Simulation summary

solid Dy(C5Me5)2(C5HMe4) (C5HMe4 has SMILES Cc1c(C)c(C)[cH-]c1C), molecular crystal, space group P-1, 4 formula units per primitive cell; rev-vdW-DF2; ρ 1.495 g/cm³